r²SCAN+rVV10 gives an F atom (in F4W; bonded to W; F-W 1.84 Å; one of 2 alike) of the adsorbed product of the step WF5* → WF4* + F* (earlier: WF6 dissociates at its bond to F) on bare Ge(100), with buckled dimers (p(2×2)) (coverage 0.78 per nm²) (remark: the product may have lower forms) a height above the adsorbate-free surface's top heavy atom of 2.7 Å.
r²SCAN+rVV10 gives a Zr atom (in C9H17N2Zr; bonded to 2 N and 5 C, and to 2 O of the surface) of the adsorbed product of the step O-H* + ZrCp(NMe2)3 → O-Zr(C5H5)(NMe2)2* + HNMe2 on amorphous HfO2 with a surface OH density of 6.7 nm⁻² (adsorbate coverage of 0.84 per nm²) (remark: one small patch, and a learned potential made the glass; the product may have lower forms) a height above the adsorbate-free surface's top heavy atom of 0.5 Å.
r²SCAN+rVV10 predicts that an F atom (bonded to 2 Cu of the surface; F-surface Cu 2.01 Å) of reacted SF6 (split into F3S (with no bond to the surface) and 3 × F (on Cu)) on clean Cu(100) (adsorbate coverage of 0.99 per nm²) (remark: other products may be lower) has a height above the adsorbate-free surface's top heavy atom of 1.6 Å.
r²SCAN+rVV10 predicts that a C atom (in C11H20O2; bonded to 4 C; C-C 1.53 to 1.57 Å) of reacted 2,2,6,6-tetramethyl-3,5-heptanedione (enol) (inserted into a surface Si-N bond) on a-Si3N4 surface at coverages of 4.3 nm⁻² for NH2 and 4.3 nm⁻² for NH (adsorbate coverage of 0.43 per nm²) (remark: one small patch, and a learned potential made the glass; the surface is metastable, as it has a lower form; other products may be lower) has a height above the adsorbate-free surface's top heavy atom of 1.4 Å.
r²SCAN+rVV10 predicts that an O atom (in C4FeO4; bonded to C; O-C 1.14 Å; one of 2 alike) of the adsorbed product of the step Fe(CO)5 → Fe(CO)4* + CO on α-cristobalite SiO2(101) with 4.9 single silanols per nm² (coverage 0.61 per nm²) (remark: the product may have lower forms) has a height above the adsorbate-free surface's top heavy atom of 1.4 Å.
r²SCAN+rVV10 predicts that an O atom (in C3NiO3; bonded to C; O-C 1.14 Å) of the adsorbed product of the step Ni(CO)4 → Ni(CO)3* + CO* on clean Ir(111) (adsorbate coverage of 0.98 per nm²) (remark: the product may have lower forms) has a height above the adsorbate-free surface's top heavy atom of 4.5 Å.
r²SCAN+rVV10 predicts that an F atom (bonded to Mo; F-Mo 1.83 Å; one of 2 alike) of intact adsorbed MoF6 on hydroxyl-covered anatase TiO2(001) with a terminal OH density of 4.7 × 10¹⁴ cm⁻² (adsorbate coverage of 0.78 per nm²) (remark: the real surface's full reconstruction is left out; at best metastable, as a reacted form is lower) has a height above the adsorbate-free surface's top heavy atom of 2.1 Å.
r²SCAN+rVV10 predicts that a Cl atom (bonded to Si, and to Zr of the surface; Cl-Si 2.15 Å, Cl-surface Zr 2.81 Å) of intact adsorbed SiHCl3 on bare monoclinic ZrO2(-111) (coverage 0.75 per nm²) (remark: at best metastable, as a reacted form is lower) has a height above the adsorbate-free surface's top heavy atom of 1.5 Å.
r²SCAN+rVV10 gives a Br atom (bonded to Ti, and to Ti of the surface; Br-Ti 2.87 Å, Br-surface Ti 2.71 Å; one of 2 alike) of intact adsorbed TiBr4 on bare TiSi2 (001) substrate (C54 phase) (adsorbate coverage of 0.64 per nm²) (remark: the thin slab distorts; the surface is metastable, as it has a lower form; partly dissociated, with a bond stretched by over 18%) a height above the adsorbate-free surface's top heavy atom of 2.5 Å.